Simulation summary

formula  space group  system  functional  remark  result
protolytic elimination of CH4 from Ta(CH3)Cl4 + HCl to form TaCl5 in the gas phase  -  -  ωB97M-V//ωB97X-D3(BJ)  this method missed its lab check on transition metals' reaction enthalpies  ΔH of reaction at 298 K -126.6 kJ mol⁻¹; reaction Gibbs energy Δ_rG at 100 °C and 1 bar -118.7 kJ mol⁻¹; reaction Gibbs energy Δ_rG at 200 °C and 1 bar -116.5 kJ mol⁻¹; reaction Gibbs energy Δ_rG at 300 °C and 1 bar -114.1 kJ mol⁻¹; reaction Gibbs energy Δ_rG at 400 °C and 1 bar -111.5 kJ mol⁻¹
supported Sn4 cluster on low-cristobalite SiO2(101) covered with OSiMe3 at 2.4 groups/nm² and OH at 2.4 groups/nm²  -  lowest form found, unreacted with the surface  PBEsol  the same calculation in r2SCAN+rVV10 missed its lab check; an atom lies within the surface; may include a change of the surface itself; includes the cost of raising sunken adatoms to the surface  energy to remove one atom from the cluster as an isolated adatom 3.36 eV
2H-molybdenum(IV) selenide  -  Mn-on-Mo substitution  DD-RSH-CAM  -  distance between Mn and its nearest neighbor Se in the +1 charge state 2.52 Å; distance of the Mn atom from the lattice site, charge +1 0.01 Å; distance between Mn and its nearest neighbor Se in the 0 charge state 2.52 Å; distance of the Mn atom from the lattice site, charge 0 0.09 Å; distance between Mn and its nearest neighbor Se in the -1 charge state 2.51 Å; distance of the Mn atom from the lattice site, charge -1 0.04 Å
monoclinic (P21/c) HfO2 with Sr on 3.12% of the cation sites, compensating vacancies on 1.56% of the O sites and uncompensated vacancies on 3.12% of the O sites  -  stress-free, one quasi-random Hf31SrO61 cell  r2SCAN+rVV10  -  average Bader charge of Sr 1.52 e; average Bader charge of Hf 2.64 e; average Bader charge of O -1.37 e
amorphous In-Ga-Zn oxide (In:Ga:Zn = 2:1:2)  -  O atom (of a hydroxyl; neighbours Ga at 2.00 Å (which has 5 O), In at 2.13 Å (5 O), In at 2.47 Å (5 O); H at 1.000 Å; 1.0 Å from the defect) at interstitial H (charge +1; as a hydroxyl; nearest metals Zn at 2.5 Å, Ga at 2.5 Å, Zn at 2.5 Å, In at 2.7 Å and In at 2.7 Å)  r2SCAN  not checked against measurements; a learned potential made the glass; includes a lasting rearrangement of the glass; without the cell's charged background, about 0.2 eV higher per unit of positive charge; with the core hole its sign may differ  initial-state chemical shift of the O 1s binding energy from its mean in the defect-free film 0.43 eV; initial-state chemical shift of the O 1s XPS binding energy from the same atom's defect-free value 0.81 eV
hydroxylated α-Al2O3(0001) termination with 15.3 μ-OH/nm²  -  N atom (bonded to 3 C and Al) of intact adsorbed AlH3(NEtMe2), coverage 0.73 per nm²  HSE06 ΔSCF on r2SCAN+rVV10 geometries  not checked against measurements  core-level N 1s binding-energy shift (relative to N bonded to 3 C and Al in gaseous AlH3(NEtMe2)) -1.64 eV
the reaction ZrF4* → ZrF3* + F* on Si-terminated ZrSi2(021) (axes c < a < b)  -  -  rev-vdW-DF2  this method puts whole depositions too far uphill  energy of reaction with all species adsorbed separately -0.19 eV
breakdown of the cyclopentadienyl complex Al(N(CH3)2)2(Cp) into Al(N(CH3)2)(Cp) and N(CH3)2 (all adsorbed) on the aluminum/iridium-terminated (110) face of IrAl  -  -  RPBE//rev-vdW-DF2  an adsorbate's ring lies on the surface, and has nearly left its metal  forward activation barrier from the adsorbed reactant 1.09 eV
an In vacancy near the interface of pseudomorphic In0.5Ga0.5As on InP(001)  -  6.7 Å into the InP from interface 1, at a site bonded to 4 P  TASK  one site in one model; one charge is only metastable; the defect moves or rebonds away from this site; the same calculation in HSE06 missed its lab check  (+3/+2) charge transition level above the VBM of In0.5Ga0.5As -0.01 eV; (+3/+1) charge transition level above the VBM of In0.5Ga0.5As -0.33 eV; (+2/+1) charge transition level above the VBM of In0.5Ga0.5As -0.64 eV
the reaction Al(Me-amd)(C2H5)2* → Al(Me-amd)(C2H5)* + C2H5* on Al/Cu-terminated θ-CuAl2(101)  -  Me-amd: N,N'-dimethylacetamidinate  rev-vdW-DF2  this method puts whole depositions too far uphill  energy of reaction with all species adsorbed separately -0.23 eV
gaseous Sn(Me-amd)2  -  name: bis(N,N'-dimethylacetamidinato)tin  ωB97M-V//ωB97X-D3(BJ)  not checked against measurements  vertical ionization energy 7.22 eV; adiabatic IP 6.63 eV
HfSiO4  I41/amd  Sc on Hf's site, charge +1, spin 1, about C1 symmetry, nucleus: Sc with 8 O at 2.05 to 2.77 Å, part of the defect, 2.29 Å from the atom with the most spin  r2SCAN on HSE06 geometries  transition-metal guests' couplings missed their lab check; a lower, rearranged state exists  isotropic component of the ⁴⁵Sc hyperfine interaction -7.37 MHz; axial anisotropic part b of the scandium-45 hyperfine tensor (A∥ = a + 2b) -0.28 MHz
monoclinic hafnium(IV) oxide  -  N-on-O substitution next to a N-on-O substitution, on the O site with 3 Hf neighbours at a mean 2.08 Å and the O site with 3 Hf neighbours at a mean 2.08 Å, net spin 1 μB at charge +1 and 0 μB at charge 0  HISS  it has rearranged away from the named sites; one charge is never the lowest (negative U); such barriers missed their lab check, and real ones can be far lower  E_b,n (classical, CC diagram, q = +1 before capture) 1.31 eV; Marcus barrier for electron capture in charge state +1 0.39 eV
hexagonal carborundum  P63mc  Li_i at the Si-terminated core of the 90° Shockley partial of a basal-plane dislocation, 4H polytype, Burgers vector 1/3⟨1-100⟩, line along ⟨11-20⟩, glide plane (0001), core structure: glide set, with the single-period reconstruction, one defect per 12.3 Å of line  r2SCAN  this method missed its lab check in Si; the clean core has a lower form, which was corrected for  defect–dislocation binding energy at E_F = E_V + 0.51 eV, positive for attraction 0.36 eV; defect–dislocation binding energy at E_F = E_V + 2.07 eV, positive for attraction 0.43 eV
α-calcium difluoride  -  La-on-Ca substitution, net spin 0 μB at charge -1 and 1 μB at charge -2  HISS  -  mass-weighted displacement ΔQ between charge states -1 and -2 1.82 amu^½ Å; maximum atomic displacement between charge states -1 and -2 0.12 Å
cubic cobalt monoaluminide  Pm-3m  P interstitial defect, under 1 bar of P2, if no compound forms  r2SCAN  not checked against measurements; run without spin, though r2SCAN would give the crystal moments; the small cell strains the interstitial, raising its energy  log₁₀ solubility of P (P/host atomic ratio) at 100 °C -77.4; log₁₀ solubility of P (P/host atomic ratio) at 400 °C -44.7; log₁₀ solubility of P (P/host atomic ratio) at 800 °C -29.5
amorphous GaZnO_x (Ga/Zn = 2/1)  -  Zn atom (bonded to 4 O at 1.95 to 2.09 Å), defect-free, quenched sample 7  HSE06 on r2SCAN geometries  such values missed their lab check; a learned potential made the glass  ⁶⁷Zn C_Q 33.5 MHz
an O vacancy in a stack of monoclinic HfO2(001) between Ti3AlC(001) electrodes  -  9.3 Å from the electrode's outer plane at interface 2, in the monoclinic HfO2, at a site bonded to 4 Hf, 7.5×10¹³ per cm²  HSE06  one site in one model; includes a false magnetism of the electrode; not checked against measurements  E_form (E_F = electrode Fermi level, μ referenced to molecular O2) 6.49 eV; oxygen scavenging energy of this site, with the O ending as an interstitial in the electrode interior (negative = favorable) 2.50 eV; scavenging energy for moving this site's O into an existing C vacancy in the electrode (negative = favourable) 1.22 eV; interface segregation energy of O from this site, nearer interface (negative if favourable) 1.18 eV
BiSbTe3  P2/m  Zn on Sb's site, an ordered alloy  r2SCAN+rVV10 with HSE06 band edges  this method missed its lab check  max. stable charge state q 0.00 e; lowest value of q among the stable charge states -1 e
initially bare Nb(110), after adsorbing 13.0 N per nm²  -  removal of one surface atom as Nb(g), 0.92 nm² cell  r2SCAN+rVV10  not checked against measurements; a rebuilt layer, which a real surface needn't reach; an upper bound  removal energy of the most easily removed site found, with surface species providing any ligands 8.34 eV
single Cu adatom on 1.5% biaxially tensile-strained Au(111)  -  -  r2SCAN+rVV10  -  place-exchange energy with a surface atom -0.201 eV
zero-bias MIM junction of FE Hf0.5Zr0.5O2(111) (Pca2_1) with Ru(0001) on both sides  -  6 cation planes thick, ordered alloy, hcp Ru strained to fit the film, abrupt single-domain model, polarization counted from cubic fluorite, with Hf in place of all the outermost cations at its top interface, polarized away from the top interface  r2SCAN+rVV10  not checked against measurements  out-of-plane electric field E_z inside the film (negative if antiparallel to P) 1.9 MV/cm
layered hexagonal (held flat) AlN with B on 4.17% of the cation sites and Y on 4.17% of the cation sites  -  stress-free, one quasi-random Al44B2Y2N48 cell  LDA  not checked against measurements  a 3.269 Å; c-axis length 4.201 Å
V_O near the SiO2/GaN interface on the polar faces of GaN  -  1.4 Å into the amorphous SiO2 from interface 2, the N face, (000-1), of GaN against SiO2  HSE06  one site in one model; one charge is only metastable; includes a wider rearrangement of the stack; this method missed its lab check  (+2/+1) charge transition level above the VBM of GaN 3.72 eV